First-principles data

* H-terminated Si(111) with one H per top-layer Si atom, etch step (*Si)3SiF + HCl(g) → (*Si)2SiClF + *SiH (HCl breaking the Si-Si back bond), 1.15 nm² cell: HSE06-D3(BJ)//r²SCAN+rVV10 (remark: not checked against measurements) ΔE_ads before reaction (negative if bound) -0.25 eV, reaction energy relative to the separated reactants -0.14 eV
* α-cristobalite SiO₂(101) surface with a single-silanol density of 4.9 nm⁻², reaction O-SiH2(NEt2)* + H → O-SiH(NEt2)* + H2 (hydrogen abstraction by a radical; following O-H* + SiH2(NEt2)2 → O-SiH2(NEt2)* + HNEt2; the grafted Si is bonded to one O of the surface), 1.63 nm² cell: ωB97M-V//r²SCAN+rVV10 with a CCSD(T) cluster correction (remark: not checked against measurements) adsorption energy of the reactant before it reacts (negative values mean binding) 0.02 eV, reaction energy ΔE, separated reactants → separated products -0.48 eV, reaction energy to the adsorbed product state, referenced to the separated reactants, before desorption -0.53 eV, product desorption energy 0.06 eV
* amorphous HfO₂ (6.7 F nm⁻²), ligand transfer F* + NbCl5 → Cl* + NbFCl4, which hands Cl to a top Hf atom (originally bonded to 5 F and 1 O), 1.19 nm² cell: HSE06-D3(BJ)//r²SCAN+rVV10 (remark: not checked against measurements; one patch of a glass that a learned potential made; the surface is metastable, as it has a lower form) ΔE_ads before reaction (negative if bound) -1.79 eV, reaction energy to the adsorbed products, referenced to the separated reactants, excluding desorption -1.01 eV
* β-Si3N4(0001) with 6.0 NH2 and 6.0 NH per nm², etch step (*N)2(*NH)SiH + H2O(g) → (*N)2(*NH)Si(OH) + H2(g) (H2O replacing H), 1.50 nm² cell: r²SCAN+rVV10 (remark: not checked against measurements) ΔE_ads prior to reaction (< 0 when bound) -0.62 eV, overall reaction energy (isolated reactants to isolated products) -1.36 eV, E(adsorbed products) − E(separated reactants) -1.42 eV, desorption energy of the gas-phase product 0.06 eV
* hydrogen-covered InN(0001), reaction SiH4(g) + H* → SiH3* + H2(g) (exchange with a surface group; the molecule's Si atom gives one of its own H atoms to the leaving group, and takes the surface's) at a surface In atom, H on three top atoms in four, 1.30 nm² cell: RPBE//r²SCAN+rVV10 (remark: not checked against measurements) adsorption energy of the reactant before it reacts (negative values mean binding) -0.03 eV, reaction energy ΔE, separated reactants → separated products -0.13 eV, reaction energy to the adsorbed product state, referenced to the separated reactants, before desorption -0.09 eV, product desorption energy -0.04 eV
* hydroxylated β-Ga₂O₃(010) with 5.8 terminal and 5.8 bridging OH/nm², reaction O-ZnEt* + H2O → O-Zn(OH)* + C2H6 (co-reactant's ligand exchange; following O-H* + ZnEt2 → O-ZnEt* + C2H6; the grafted Zn is bonded to one O and two OH of the surface), 1.37 nm² cell: rev-vdW-DF2//r²SCAN+rVV10 (remark: not checked against measurements) adsorption energy of the reactant before it reacts (negative values mean binding) -0.74 eV, reaction energy ΔE, separated reactants → separated products -0.99 eV, reaction energy from separated reactants to separated products, best site found -1.10 eV, reaction energy to the adsorbed product state, referenced to the separated reactants, before desorption -1.14 eV, product desorption energy 0.15 eV
* H-covered Si(001)-2×1, with one C atom just under the site, reaction SiH4(g) + H* → SiH3* + H2(g) (exchange with a surface group; the molecule's Si atom gives one of its own H atoms to the leaving group, and takes the surface's) at a surface Si atom, 2.36 nm² cell: r²SCAN+rVV10 (remark: not checked against measurements) adsorption energy of the reactant before it reacts (negative values mean binding) -0.20 eV, reaction energy ΔE, separated reactants → separated products -0.11 eV, reaction energy to the adsorbed product state, referenced to the separated reactants, before desorption -0.15 eV, product desorption energy 0.04 eV
* Si(001)-(2×1) with all other surface sites capped by H, reaction SiH4(g) → SiH3* + H* (dissociative adsorption) at the two atoms of one dimer (bare Ge and bare Ge), 2.36 nm² cell: ωB97M-V//r²SCAN+rVV10 with a CCSD(T) cluster correction (remark: not checked against measurements) adsorption energy of the reactant before it reacts (negative values mean binding) -0.30 eV, reaction energy from separated reactants to product -1.90 eV
* clean Si(001)-(2×1) with one subsurface As atom just below the reaction site, reaction SiH3CH3(g) → SiH2CH3* + H* (dissociative adsorption) at the two atoms of one dimer (bare Si and bare Si), 2.36 nm² cell: HSE06-D3(BJ)//r²SCAN+rVV10 (remark: not checked against measurements; its electronic state is in doubt) adsorption energy of the reactant before it reacts (negative values mean binding) -0.70 eV, reaction energy from separated reactants to product -2.24 eV
* pristine α-MoO₃(010), ligand transfer O* + SOCl2 → O-SOCl* + Cl*, which hands Cl to a top Mo atom (originally bonded to 6 O), 1.29 nm² cell: r²SCAN+rVV10 (remark: not checked against measurements; the slab may be too thin) ΔE_ads before reaction (negative if bound) -0.29 eV, reaction energy relative to the separated reactants 1.19 eV
* hydroxylated m-ZrO₂(001), OH_br density = 7.5 nm⁻² (br = bridging), reaction O-H* + ZrCp(NMe2)3 → O-Zr(C5H5)(NMe2)2* + HNMe2 (first ligand exchange), 1.07 nm² cell: r²SCAN+rVV10 (remark: not checked against measurements) adsorption energy of the reactant before it reacts (negative values mean binding) -1.38 eV, reaction energy ΔE, separated reactants → separated products -1.69 eV, reaction energy from separated reactants to separated products, best site found -2.36 eV, reaction energy to the adsorbed product state, referenced to the separated reactants, before desorption -1.48 eV
* clean Ge(111)-2×2 with adatoms, reaction BH3(g) → BH2* + H* (dissociative adsorption; BH2 goes to the Ge rest atom and H to the Ge adatom) at an adatom and the nearest rest atom (bare Ge and bare Ge), 1.66 nm² cell: rev-vdW-DF2//r²SCAN+rVV10 (remark: not checked against measurements) adsorption energy of the reactant before it reacts (negative values mean binding) -1.12 eV
* clean InP(110), reaction AsH3(g) → AsH2* + H* (dissociative adsorption; AsH2 goes to the In atom and H to the P atom) at two top atoms that surface each other across a trough (bare In and bare P), 1.47 nm² cell: rev-vdW-DF2//r²SCAN+rVV10 (remark: not checked against measurements) ΔE_ads of the pre-reaction complex (negative when bound) -0.53 eV, reaction energy ΔE (separated reactants → product) -0.66 eV
* adsorbate-free wurtzite ZnO(101̄0), ligand transfer O* + MoF6 → O-MoF5* + F*, which hands F to a top Zn atom (originally bonded to 3 O), 1.34 nm² cell: r²SCAN+rVV10 (remark: not checked against measurements) ΔE_ads before reaction (negative if bound) -2.39 eV, reaction energy relative to the separated reactants -2.08 eV
* O(2×2)/Ru(0001) (θ = 0.25 ML, hcp hollow), reaction Ru(EtCp)2 → C14H17Ru* + H* (dissociative adsorption), 1.01 nm² cell: rev-vdW-DF2//r²SCAN+rVV10 (remark: not checked against measurements) adsorption energy of the reactant before it reacts (negative values mean binding) -1.25 eV, reaction energy from separated reactants to product -0.45 eV, product energy referenced to the separated reactants, at the energetically preferred site found -0.55 eV
* clean AlN(112̄0) surface, reaction Al(CH3)3(g) → Al(CH3)2* + CH3* (dissociative adsorption; Al(CH3)2 goes to the N atom and CH3 to the Al atom) at two bonded surface atoms (bare Al and bare N), 1.07 nm² cell: r²SCAN+rVV10 (remark: not checked against measurements) adsorption energy of the reactant before it reacts (negative values mean binding) -3.02 eV
* clean (2×1)-reconstructed Si₀.₇₅Ge₀.₂₅(001) under −1.0% epitaxial strain, matched to Si, reaction SiH4(g) → SiH3* + H* (dissociative adsorption) at the two atoms of one dimer (bare Si and bare Si), 2.36 nm² cell: HSE06-D3(BJ)//r²SCAN+rVV10 (remark: not checked against measurements; one random arrangement of the alloy) adsorption energy of the reactant before it reacts (negative values mean binding) -0.55 eV, reaction energy from separated reactants to product -2.26 eV
* hydroxyl-terminated α-Al₂O₃(0001), 15.3 bridging OH per nm², reaction O-AlCl2* + H2O → O-AlCl(OH)* + HCl (co-reactant's ligand exchange; following O-H* + AlCl3 → O-AlCl2* + HCl; the grafted Al is bonded to one O and two OH of the surface), 1.37 nm² cell: rev-vdW-DF2//r²SCAN+rVV10 (remark: not checked against measurements) adsorption energy of the reactant before it reacts (negative values mean binding) -0.67 eV, reaction energy ΔE, separated reactants → separated products 0.21 eV
* GaN(0001) with co-adsorbed H on surrounding sites, reaction GaCl3(g) + NH2* → NH(GaCl2)* + HCl(g) (exchange with a surface group; the two bonds swap partners) at a surface Ga atom, H on three top atoms in four, a neighbouring Ga bears H, 1.05 nm² cell: ωB97M-V//r²SCAN+rVV10 (remark: not checked against measurements; the surface rearranged as it relaxed) adsorption energy of the reactant before it reacts (negative values mean binding) -2.54 eV, reaction energy ΔE, separated reactants → separated products -0.41 eV, reaction energy to the adsorbed product state, referenced to the separated reactants, before desorption -0.67 eV, product desorption energy 0.26 eV
* InGaZnO₄ (amorphous, OH coverage 6.9 nm⁻²), reaction O-H* + SiCl4 → O-SiCl3* + HCl (first ligand exchange), 1.16 nm² cell: RPBE//r²SCAN+rVV10 (remark: not checked against measurements; one patch of a glass that a learned potential made) ΔE_ads of the pre-reaction complex (negative when bound) 1.04 eV, overall reaction energy ΔE (isolated reactants → isolated products) -0.40 eV, ΔE_rxn from separated reactants to products still adsorbed on the surface -0.10 eV, gaseous product desorption energy -0.30 eV
* bare TiN(100), reaction ZnEt2 → ZnEt* + Et* (dissociative adsorption), 1.16 nm² cell: rev-vdW-DF2//r²SCAN+rVV10 (remark: not checked against measurements) adsorption energy of the reactant before it reacts (negative values mean binding) -0.92 eV, reaction energy from separated reactants to product -0.33 eV